{"compound": "monoclinic CaPb2S6U", "space_group": "P2_1/c", "method": "r2SCAN+rVV10", "zz component of the Ca electric-field-gradient tensor in its principal axis system [×10²¹ V/m²]": 0.70, "quadrupole asymmetry parameter for calcium": 0.96, "absolute value of eQV_zz/h at the calcium nucleus [MHz]": 0.686, "highest NQR transition frequency for Ca [MHz]": 0.132, "zz component of the Pb electric-field-gradient tensor in its principal axis system [×10²¹ V/m²]": 14.1, "quadrupole asymmetry parameter for lead": 0.35}
{"compound": "YZrPd2", "space_group": "Amm2", "method": "DFT-r2SCAN", "zz component of the Y electric-field-gradient tensor in its principal axis system [×10²¹ V/m²]": 3.92, "quadrupole asymmetry parameter for yttrium": 0.80, "zz component of the Zr electric-field-gradient tensor in its principal axis system [×10²¹ V/m²]": 0.82, "quadrupole asymmetry parameter for zirconium": 0.08, "absolute value of eQV_zz/h at the zirconium nucleus [MHz]": 3.50, "highest NQR transition frequency for Zr [MHz]": 1.05}
{"compound": "Y2HfNi9", "space_group": "R-3m", "method": "DFT-r2SCAN", "zz component of the Y electric-field-gradient tensor in its principal axis system [×10²¹ V/m²]": -1.43, "quadrupole asymmetry parameter for yttrium": 0.00, "zz component of the Hf electric-field-gradient tensor in its principal axis system [×10²¹ V/m²]": 20.0, "quadrupole asymmetry parameter for hafnium": 0.00, "absolute value of eQV_zz/h at the hafnium nucleus [MHz]": 1633, "highest NQR transition frequency for Hf [MHz]": 350}
{"compound": "triclinic C16H10HgN4O2", "space_group": "P-1", "method": "r2SCAN+rVV10", "zz component of the O electric-field-gradient tensor in its principal axis system [×10²¹ V/m²]": -13.2, "quadrupole asymmetry parameter for oxygen": 0.52, "absolute value of eQV_zz/h at the oxygen nucleus [MHz]": 8.16, "highest NQR transition frequency for O [MHz]": 2.34}
{"compound": "orthorhombic PdRh6Ti5", "space_group": "Immm", "method": "DFT-r2SCAN", "zz component of the Pd electric-field-gradient tensor in its principal axis system [×10²¹ V/m²]": 2.75, "quadrupole asymmetry parameter for palladium": 0.89, "absolute value of eQV_zz/h at the palladium nucleus [MHz]": 43.9, "highest NQR transition frequency for Pd [MHz]": 11.8}
{"compound": "trigonal Mn2PtSb6", "space_group": "P-31m", "method": "DFT-r2SCAN", "zz component of the Mn electric-field-gradient tensor in its principal axis system [×10²¹ V/m²]": -1.02, "quadrupole asymmetry parameter for manganese": 0.00, "absolute value of eQV_zz/h at the manganese nucleus [MHz]": 8.12, "highest NQR transition frequency for Mn [MHz]": 2.44, "zz component of the Sb electric-field-gradient tensor in its principal axis system [×10²¹ V/m²]": 18.3, "quadrupole asymmetry parameter for antimony": 0.79}
{"compound": "monoclinic Ag4Cl7Cu", "space_group": "Cm", "method": "r2SCAN+U+rVV10", "zz component of the Cu electric-field-gradient tensor in its principal axis system [×10²¹ V/m²]": 14.8, "quadrupole asymmetry parameter for copper": 0.05, "absolute value of eQV_zz/h at the copper nucleus [MHz]": 78.8, "highest NQR transition frequency for Cu [MHz]": 39.4}
{"compound": "monoclinic CI2OPt", "space_group": "C2/c", "method": "r2SCAN+rVV10", "zz component of the C electric-field-gradient tensor in its principal axis system [×10²¹ V/m²]": -6.24, "quadrupole asymmetry parameter for carbon": 0.05, "zz component of the O electric-field-gradient tensor in its principal axis system [×10²¹ V/m²]": -1.88, "quadrupole asymmetry parameter for oxygen": 0.24, "absolute value of eQV_zz/h at the oxygen nucleus [MHz]": 1.16, "highest NQR transition frequency for O [MHz]": 0.345}